We ran r2SCAN ΔSCF on r2SCAN+rVV10 geometries on a Mo atom (in Cl4Mo; bonded to 4 Cl, and to 3 Mo of the surface) of the adsorbed product of the step MoCl5 → MoCl4* + Cl* on bare Mo(110) (coverage 0.89 per nm²) (remark: its lab check passed, but had no case like this; the product may have lower forms; less sure for a transition metal in a compound) and found that its core-level Mo 3d5/2 binding energy (from the Fermi level, calibrated to one measured line) is 227.80 eV, its core-level Mo 3d5/2 binding-energy shift (relative to the substrate's own line) is -0.09 eV, its initial-state part of the Mo 3d5/2 shift (relative to the substrate's own line) is 0.09 eV and its final-state (screening) part of the Mo 3d5/2 shift (relative to the substrate's own line) is -0.18 eV.
When a shorted capacitor of tetragonal (P4mm) BaTiO3 (001) between Al(001) electrodes (17 cation planes thick, ending in BaO, fcc Al strained to fit the film, abrupt single-domain model) is calculated with r2SCAN+rVV10 (remark: not checked against measurements; an electrode reconstructed; sensitive to spin; carriers spilled into the film in r2SCAN+rVV10, so barriers and fields reflect a pinned band edge, not the interface; rough, as the potential in the film isn't linear), the out-of-plane electric field in the film (negative if it opposes the polarization) is 0.0 MV/cm.
When the reaction C6H6* → CHCHCHCHCHCH* on Cu(111) is calculated with harmonic transition-state theory on RPBE//rev-vdW-DF2 (remark: the reactant is unbound in this method, so this means little), the log10 of the forward rate constant in s⁻¹ (200 °C) is -16.7, the log10 of the forward rate constant in s⁻¹ (300 °C) is -11.8 and the log10 of the forward rate constant in s⁻¹ (400 °C) is -8.4.
We ran r²SCAN on an O atom (bonded to 2 Ga and 1 Zn; 3.91 Å from the defect) at interstitial H (charge -1; as a hydroxyl; nearest metals Ga at 2.3 Å, Zn at 2.5 Å, Zn at 2.8 Å, Zn at 2.9 Å and Zn at 3.0 Å) in amorphous Ga-Zn-O with Ga:Zn = 1:1 (remark: such values missed their lab check; a learned potential made the glass; metals trap two of the electrons, and in HSE06 such forms are almost never as stable as charge +1; includes a lasting rearrangement of the glass) and found that its quadrupole coupling C_Q of ¹⁷O is 4.29 MHz and its field-gradient asymmetry η is 0.59.
When TaN [Fm-3m, no. 225] (tensile loading in the [111] direction, uniaxial stress state) is calculated with r²SCAN (remark: in r2SCAN the structure is unstable, or nearly so, even before it's strained), the transverse strain (along [1-10], at 60% tensile strain) is -8.9 %.
When the gas-phase dissociative ionization e⁻ + TaCl4Br → TaCl4⁺ + Br + 2 e⁻ is calculated with ωB97M-V//ωB97X-D3(BJ) (remark: not checked against measurements), the thermochemical threshold energy at 0 K is 10.00 eV.
When wurtzite-structure AlN with an overall cation-site B fraction of 8.33% and the dopants filling adjacent cation layers along c in turn (Al44B4N48 supercell, cell shape and volume relaxed to zero stress) is calculated with HSE06, the static permittivity perpendicular to c (at fixed strain) is 8.26 and the static permittivity along c (at fixed strain) is 9.36.
When CoCp(CO) adsorbed on Si-terminated CoSi2(111) is calculated with rev-vdW-DF2, the C-O bond length within the adsorbate is 1.19 Å.
We ran one-shot HSE06 on r2SCAN+rVV10 orbitals and geometries on a free-standing (110) film of 7 cation layers cut from zinc blende (F-43m) AlN (pristine surface, indexed using lattice parameters 4.4, 4.4 and 4.4 Å) (remark: not checked against measurements; the k-mesh can miss a band edge) and found that its electron affinity (from the bulk band edge, mean of both faces) is 2.58 eV.
We ran r2SCAN+rVV10 on the (10-10) 180° domain wall in wurtzite Al0.741Zn0.130Hf0.130N (zigzag inversion domain boundary (IDB*), single random configuration of 216 sites) (remark: not checked against measurements) and found that its wall energy is 188 mJ/m² and its mean barrier for the wall to move one step, held flat is 367 mJ/m².
We ran rev-vdW-DF2 on atomic Cl adsorbed on Si-terminated NiSi2(111) and found that its zero-point energy change on adsorption is 0.03 eV, its net Bader charge on the adsorbate is -0.72 e, its work function change on adsorption (one adsorbate per 1.15 nm²) is 0.21 eV and its highest harmonic wavenumber of the adsorbate is 313 cm-1.
When (20-21)[1-210] symmetric tilt grain boundary in hcp Zr is calculated with r²SCAN (remark: not checked against measurements; r2SCAN puts another bulk phase lower), the work of separation to the crystal's plain, relaxed faces is 3.12 J/m².